## Hf2ReB2 (P4/mbm)
PBEsol results
ρ_calc: 14.72 g/cm³
E_compound − E_competing phases: -20 meV atom⁻¹
N(E_F): 0.22 per eV per atom

## KIn3Se4 (I422)
r2SCAN+rVV10 results
ρ_calc: 5.28 g/cm³
E_compound − E_competing phases: 49 meV atom⁻¹
cohesive energy per atom: 3.29 eV per atom

## Ta4C3Se2 (P-3m1)
r2SCAN+D4 results
ρ_calc: 11.69 g/cm³
E_compound − E_competing phases: 31 meV atom⁻¹
N(E_F): 0.10 per eV per atom

## Ba3Pd2Cu2 (R-3m)
r2SCAN+rVV10 results
ρ_calc: 5.74 g/cm³
E_compound − E_competing phases: 35 meV atom⁻¹
cohesive energy per atom: 3.72 eV per atom
N(E_F): 0.61 per eV per atom

## BaCuScTeSe2 (Cmcm)
r2SCAN+rVV10 results
ρ_calc: 5.64 g/cm³
E_compound − E_competing phases: 40 meV atom⁻¹
cohesive energy per atom: 4.66 eV per atom

## BiMn3 (Cmcm)
r2SCAN results
ρ_calc: 8.09 g/cm³
E_compound − E_competing phases: 35 meV atom⁻¹
cohesive energy per atom: 2.98 eV per atom
N(E_F): 0.59 per eV per atom

## Co4Mg6Cu13Sb3O26 (R3)
r2SCAN+U results
ρ_calc: 5.61 g/cm³
E_compound − E_competing phases: 35 meV atom⁻¹
N(E_F): 0.19 per eV per atom

## Ga2MgS4 (Fd-3m)
r2SCAN+rVV10 results
ρ_calc: 3.58 g/cm³
E_compound − E_competing phases: 116 meV atom⁻¹
cohesive energy per atom: 3.86 eV per atom

## Ta2MgSe4 (Pnnm)
r2SCAN results
ρ_calc: 8.13 g/cm³
E_compound − E_competing phases: 29 meV atom⁻¹
cohesive energy per atom: 5.00 eV per atom

## Hf2CN (P6_3/mmc)
r2SCAN results
ρ_calc: 13.20 g/cm³
E_compound − E_competing phases: 45 meV atom⁻¹
cohesive energy per atom: 7.86 eV per atom
N(E_F): 0.14 per eV per atom

## ordered CdTe0.75S0.25 (Pmm2)
r2SCAN+rVV10 results
ρ_calc: 5.62 g/cm³
E_compound − E_competing phases: 21 meV atom⁻¹
cohesive energy per atom: 2.55 eV per atom

## NbTi (Cmmm)
r2SCAN results
ρ_calc: 6.63 g/cm³
cohesive energy per atom: 5.51 eV per atom
N(E_F): 1.483 per eV per atom

## Y2TeI2 (R-3m)
r2SCAN+rVV10 results
ρ_calc: 5.44 g/cm³
E_compound − E_competing phases: 13 meV atom⁻¹
cohesive energy per atom: 4.31 eV per atom
N(E_F): 0.45 per eV per atom

## HfNb2VC3N (P4/mmm)
r2SCAN results
ρ_calc: 8.75 g/cm³
cohesive energy per atom: 7.35 eV per atom
N(E_F): 0.369 per eV per atom

## CaFe3NiP12 (R-3)
r2SCAN results
ρ_calc: 4.50 g/cm³
E_compound − E_competing phases: -21 meV atom⁻¹
cohesive energy per atom: 4.14 eV per atom
N(E_F): 0.02 per eV per atom

## Sm6MoO12 (R-3)
r2SCAN results
ρ_calc: 7.16 g/cm³
E_compound − E_competing phases: 4 meV atom⁻¹